Calculated properties

Task: estimate the r2SCAN+rVV10 result for a 5-layer stack of WSe2 in AbA BaB AcA BaB AbA stacking (sites lettered from the bottom, anions in capitals) (remark: not checked against measurements).
Answer: E_b per interface 22.20 meV/Å^2, change in electrostatic potential from the bottom vacuum to the top vacuum 0.0 mV and out-of-plane 2D polarization (positive upward) 0.000 pC/m

Q: What does PBE0-D3(BJ) give for the gas-phase reaction GeH3(NMe2) → GeH2 + HNMe2 (remark: not checked against measurements)?
A: The ΔH(298 K) of reaction is 153.5 kJ/mol and the ΔS_rxn at 298 K and 1 bar is 156 J/(mol K).

Task: estimate the ωB97M-V//r2SCAN+rVV10 result for the reaction Ru(C6H6)(chd) → Ru(C6H6)* + chd (Ru(C6H6)(chd) = (benzene)(1,3-cyclohexadiene)ruthenium) at a full inhibitor layer of (dimethylamino)trimethylsilane (bound by SiMe3(NMe2) + H* → SiC3H9* + C2H7N; 2.8 per nm²) on a-SiO2 with an OH site density of 4.1 sites/nm² (1.45 nm² periodic slab model) (remark: not checked against measurements; a spectator ligand has slipped on or left its metal; one patch of a glass that a learned potential made; the slab has a lower form).
Answer: net reaction energy with reactants and products at infinite separation 3.08 eV

Q: What does PBEsol ΔSCF on r2SCAN+rVV10 geometries give for a C atom (in C2H6N; bonded to 3 H and N) of reacted Sn(NMe2)4 (split into C6H18N3Sn (on Al and Ru) and C2H6N (on Al and Ru)) on bare RuAl (110) substrate (coverage 1.00 × 10¹⁴ cm⁻²) (remark: its lab check passed, but had no case like this; other products may be lower)?
A: The E_B(C 1s) (E_F = 0, calibrated to one experimental line) is 285.09 eV.

Q: What does DFT (PBEsol) give for monoclinic (P21/c) ZrO2 with Se on 1.56% of the anion sites (relaxed lattice, Zr32O63Se simulation cell) (remark: not checked against measurements)?
A: The pseudocubic lattice parameter, shortest axis is 5.136 Å, the length of the middle pseudocubic axis is 5.253 Å and the maximum pseudocubic lattice parameter is 5.265 Å.

Task: estimate the r2SCAN on r2SCAN+rVV10 geometries result for an N atom (bonded to 2 C and Hf) of intact adsorbed HfCp(NMe2)3 on HfO2 (amorphous, 6.7 surface OH per nm²) (coverage 0.84 × 10¹⁴ cm⁻²) (remark: one small patch, and a learned potential made the glass; at best metastable, as a reacted form is lower; a bond of the surface opens).
Answer: Q_Bader of N (ground state) -1.31 e, final-state Bader charge of N, including the core-hole charge -1.20 e and Bader electrons gained by the adsorbate upon core-hole creation (overestimates the charge transfer) 0.13

Q: What does r2SCAN+rVV10 give for the removal of one surface atom as CF4(g) on bare 2×1-reconstructed diamond(100), dimers symmetric, following fluorine adsorption to 15.8 × 10¹⁴ cm⁻² (in-plane supercell area: 1.01 nm2) (remark: not checked against measurements; an upper bound; r2SCAN+rVV10's magnetism here may be an artefact)?
A: The energy of removal at the most favourable site found, using surface ligands where any are needed is 7.12 eV.

Task: estimate the HSE06 on r2SCAN geometries result for an O atom (bonded to 2 In and 1 Ga at 1.85 to 2.19 Å) in amorphous 4:1:1 indium-gallium-zinc oxide (defect-free, melt-quenched sample 2) (remark: such values missed their lab check; a learned potential made the glass).
Answer: ¹⁷O quadrupolar coupling constant C_Q 4.81 MHz

Q: What does ωB97M-V//ωB97X-D3(BJ) give for gaseous Bi(NH2) (name: amidobismuth) (remark: the singlet is spin-contaminated, so the true gap is probably about twice this)?
A: The singlet–triplet electronic energy gap (E_S − E_T) is 0.17 eV.

Task: estimate the rev-vdW-DF2 result for the band of the Hf-N stretch of N bonded to two C and Hf (mixed with the rock of CH3 bonded to C; skeletal bend at N bonded to two C and Hf; 2 modes per cell) at the reacting site after the step Si-H* + Hf(NEtMe)4 → Si-Hf(NEtMe)3* + HNEtMe on H-terminated Si(111) (one H per surface Si atom) (slab model with a cell area of 1.2 nm²) (remark: the product may have lower forms).
Answer: harmonic freq. (intensity-weighted avg.) 567 cm⁻¹

Task: estimate the r2SCAN on r2SCAN+rVV10 geometries result for the reaction Si-N + H2 → Si-H + H-N of one molecule with one Si-N bond in amorphous Si2N2O (at one 1.73 Å bond picked as typical, with the attacked Si bonded to 1 O and 3 N, and the leaving N to 3 Si at angles of 86° and 119° to the bond) (remark: the same calculation in r2SCAN+rVV10 missed its lab check on reaction energies; a learned potential made the glass; the attacked bond doesn't fully break).
Answer: reaction energy relative to the gas-phase molecule and the pristine glass (negative = exothermic) 1.84 eV

Task: estimate the ωB97M-V//ωB97X-D3(BJ) result for gas-phase ligand exchange between Ga(C2H5)3 and SiH2Cl2 to form Ga(C2H5)2Cl and SiH2ClCH2CH3 (remark: not checked against measurements).
Answer: singlet TS enthalpy relative to isolated reactants (T = 298 K) 76.8 kJ/mol

Task: estimate the transition-state theory on rev-vdW-DF2//r2SCAN+rVV10 result for the reaction N-H* + Ru(EtCp)2 → N-Ru(EtCp)* + EtCpH (Ru(EtCp)2 = bis(ethylcyclopentadienyl)ruthenium) at a full inhibitor layer of dichlorodimethylsilane (bound by SiMe2Cl2 + H* → SiC2H6Cl* + HCl; 2.6 per nm²) on NH2/NH-terminated amorphous Si3N4 (4.3 NH2/nm², 4.3 NH/nm²) (supercell area 1.16 nm², p_gas = 10 Pa) (remark: not checked against measurements; a higher saddle may lie on the way; an unconfirmed saddle; its edge-sharing tetrahedra may be unusually reactive; one patch of a glass that a learned potential made; the slab has a lower form; with estimated vibrations).
Answer: Arrhenius activation energy of the surface reaction starting from the adsorbed state at 250 °C 4.02 eV, log10[k(250 °C)/s⁻¹] for the adsorbed precursor state reacting -25.8, base-10 logarithm of the reverse rate coefficient in s⁻¹ at 250 °C 11.6 and log10 γ (γ = reaction probability per collision) at 250 °C -37.9

Task: estimate the DD-PBE0 result for the O-site Cl dopant in amorphous InGaZnO (In/Ga/Zn = 4/2/3) (4-fold O site, pre-defect distances 1.89/1.92 Å to Ga and 2.29/2.30 Å to In) (remark: a learned potential made the glass; not checked against measurements; one site in one model).
Answer: ΔE for filling V_O with ½Cl2 (q = 0 → +1, E_F = E_CBM, negative if favorable) -1.37 eV and ΔE for filling V_O with ½Cl2 (q = +2 → +1, E_F = E_CBM, negative if favorable) -1.13 eV

Q: What does r2SCAN+rVV10 give for one tin atom on free-standing monolayer 1H-WS2 with a vacancy of one tungsten and three of its sulfur neighbours (cut from the upper face) (adsorption from the upper side, 77 sheet atoms per supercell)?
A: The top filled electronic level, measured from the vacuum level on the side where the atom sits is -5.13 eV and the absolute LUMO level on the vacuum scale, atom side is -4.72 eV.

Task: estimate the HSE06 (partly with r2SCAN force constants) + T-matrix and Boltzmann transport result for F on O's site in rutile GeO2 (P42/mnm) (charge +1, no free-carrier scattering, 1e20 defects/cm³) (remark: the same calculation in r2SCAN missed its lab check on dopants that give free carriers; the defect's scattering is probably a little low).
Answer: ⟨τ_ph-def⁻¹⟩ at 1.5 THz (IFC perturbation only) 0.10 ns⁻¹, ⟨τ_ph-def⁻¹⟩ at 2 THz (IFC perturbation only) 0.36 ns⁻¹, ⟨τ_ph-def⁻¹⟩ at 3 THz (IFC perturbation only) 2.4 ns⁻¹, ⟨τ_ph-def⁻¹⟩ at 4 THz (IFC perturbation only) 11 ns⁻¹, ⟨τ_ph-def⁻¹⟩ at 6 THz (IFC perturbation only) 23 ns⁻¹ and ⟨τ_ph-def⁻¹⟩ at 8 THz (IFC perturbation only) 33 ns⁻¹

Task: estimate the r2SCAN+rVV10//rev-vdW-DF2 result for the elementary step SiHCl* → SiCl* + H* on the Si-terminated (011) surface of IrSi (axes b < a < c) (remark: not checked against measurements).
Answer: ΔE of reaction with adsorbates at infinite separation 0.04 eV

Q: What does a collision-limit estimate on ωB97M(2)//PBE0-D3(BJ) give for the gas-phase reaction MoCl2(OH)3 → MoCl2(OH)2 + OH (remark: not checked against measurements)?
A: The upper-limit estimate of log10(k_∞ / s⁻¹) at T = 200 °C is -14.8, the upper-limit estimate of log10(k_∞ / s⁻¹) at T = 300 °C is -9.1 and the upper-limit estimate of log10(k_∞ / s⁻¹) at T = 400 °C is -5.0.

Task: estimate the LAK on r2SCAN geometries result for crystalline InGaZnO4 (R3m) at a substitutional Al doping level of 1.4×10²¹/cm³ (Zn-site fraction 11.1%) (crystal with separate Ga and Zn layers, neutral dopants in a periodic supercell, undoped r2SCAN lattice parameters, without SOC) (remark: not checked against measurements).
Answer: Fermi level relative to the conduction band minimum of the undoped host at the same electron concentration with a jellium background 1.312 eV

Task: estimate the PBEsol ΔSCF on r2SCAN+rVV10 geometries result for a surface Co atom (bonded to 9 Co, and to Si of the adsorbate; 0.1 Å below the adsorbate-free surface's top heavy atom) beside reacted Si2Cl6 (split into Cl3Si2 (on Co) and 3 × Cl (on Co)) on bare Co(0001) (coverage 1.19 per nm²) (remark: its lab check passed, but had no case like this; other products may be lower; about the mean of a spin-split line).
Answer: Co 2p3/2 binding energy shift relative to the substrate peak -0.08 eV

Task: estimate the RPBE on rescaled r2SCAN geometries result for a freestanding 1.21-nm-thick (110)-oriented thin film of nickel monoaluminide (Pm-3m) (6 ML, T = 300 K, I ∥ [1-10]) (remark: not checked against measurements).
Answer: Sharvin conductance per unit width 13.9 G₀/nm, ballistic conductance per unit cross-sectional area 0.871 ×10¹⁵ S/m², ballistic conductance per unit area relative to bulk 0.874 and (σ/τ)/(σ/τ)_bulk at equal constant τ 0.780

Q: What does rev-vdW-DF2//PBE0-D3(BJ) give for the gas-phase reaction RhCl3 → RhCl2 + Cl (remark: not checked against measurements; a ground state's spin is unsure)?
A: The enthalpy change for the reaction at 298 K is 255.8 kJ/mol.

Q: What does transition-state theory on CCSD(T)//PBE0-D3(BJ) give for the gas-phase reaction TaMe5 + H2S → TaMe4(SH) + CH4 (remark: not checked against measurements; the barrier from the reactants' complex may be much higher)?
A: The log10 of the effective first-order rate constant in s⁻¹ for 100 Pa of coreactant at 200 °C is -1.2, the log10 of the effective first-order rate constant in s⁻¹ for 100 Pa of coreactant at 300 °C is -0.6 and the log10 of the effective first-order rate constant in s⁻¹ for 100 Pa of coreactant at 400 °C is -0.2.

Q: What does ωB97M-V//ωB97X-D3(BJ) give for the electron-attachment-induced cleavage of vapor-phase GeH3I into neutral GeH3 and the atomic iodine anion (remark: not checked against measurements)?
A: The thermochemical threshold at 0 K is -0.18 eV.